[GGA-PBEsol] AlCo₂Ti (100) in Imm2, 4.6 Å thick: magnetization M = 0.28 μB/atom
[GGA-PBEsol] FeNi (100) in P4/nmm, 4.9 Å thick: magnetization M = 1.68 μB/atom
[HISS] SnVW (110) in I4/mmm, 6.7 Å thick (remark: doubtful): magnetization M = 0.62 μB/atom
[GGA-PBEsol] FrTe₂V (001) in C2/c, 8.5 Å thick: magnetization M = 0.50 μB/atom
[r2SCAN+rVV10] MnO₄Ti (001) in P2/c, 4.9 Å thick (remark: not the ground state): magnetization M = 0.50 μB/atom
[HSE06] Cu₄MnSe₄ in I4̄2m: magnetization M = 0.34 μB/atom
[GGA-PBEsol] ordered Mn₂Ga₀.₅Al₀.₅ (100) in Cmmm, 7.8 Å thick (remark: doubtful): magnetization M = 0.01 μB/atom
[r²SCAN] CsFe₂Se₃ (110) in Cmcm, 7.4 Å thick: magnetization M = 0.83 μB/atom
[r²SCAN] MnPdSi₂Y, (100)-oriented slab, approximately 8 Å thick, with Cu on the outermost Mn sites: magnetization M = 0.35 μB/atom
[optB88-vdW] NiO₃Si (001) in C2/c, 4.9 Å thick: magnetization M = 0.40 μB/atom
[LAK] Ta3NbCo8Al4 in Pm-3m: magnetization M = 0.50 μB/atom
[r2SCAN+D3(BJ)] CdI₄V in C2/m: magnetization M = 0.50 μB/atom
[GGA-PBEsol] tau-AlMn: magnetization M = 1.13 μB/atom
[r²SCAN] Co₂Ga₃Ni (101̄0) in P3̄m1, 7.0 Å thick: magnetization M = 0.36 μB/atom
[mBEEF] Al₂CrMn₂Mo₂W in P4̄m2 (remark: doubtful): magnetization M = 0.84 μB/atom
[HSE12s] FeMnPt₂ in Cmmm: magnetization M = 2.15 μB/atom
[r2SCAN+rVV10] FeN₂ (010) in Pnnm, 4.6 Å thick: magnetization M = 0.54 μB/atom
[r²SCAN] Rh2Ni3 in Immm, (001) surface, 12.8 Å film: magnetization M = 0.95 μB/atom
[r²SCAN] AlNiS₂ (110) in I4̄2d, 3.7 Å thick: magnetization M = 0.25 μB/atom
[r²SCAN] O₄TaV (010) in P2₁/c, 7.0 Å thick: magnetization M = 0.33 μB/atom
[GGA-PBEsol] ErPt (010) in Pnma, 4.4 Å thick: magnetization M = 1.29 μB/atom
[r²SCAN] Co₂Ni₃Pt₂ in R3m: magnetization M = 0.96 μB/atom
[r²SCAN] Cu2NiPd4 in C2/m: magnetization M = 0.23 μB/atom
[r²SCAN] FeHf₂PtSb₂ (110) in I4̄2d, 6.6 Å thick (remark: doubtful): magnetization M = 0.22 μB/atom
[HSE12] MoCo3 in Pmmn: magnetization M = 1.26 μB/atom
[GGA-PBEsol] Co₂Ga₄IrNi (112̄0) in R3̄m, 4.1 Å thick: magnetization M = 0.13 μB/atom
[r²SCAN] F₃InMn (100) in C2/m, 21.6 Å thick (remark: not the ground state): magnetization M = 1.00 μB/atom
[vdW-DF2] MnS2 in R-3m, sheet, 4 layers: magnetization M = 0.98 μB/atom
[PBEsol+SOC] CrRh3 in Pm-3m: magnetization M = 0.29 μB/atom
[GGA-PBEsol] O₄TiV (010) in Imm2, 3.8 Å thick (remark: doubtful): magnetization M = 0.12 μB/atom
[GGA-PBEsol] EuGa (001) in C2/m, 10.5 Å thick: magnetization M = 3.50 μB/atom
[HSE06] YMnC2 in P63/mmc, (11-20) surface, 6.7 Å film: magnetization M = 0.75 μB/atom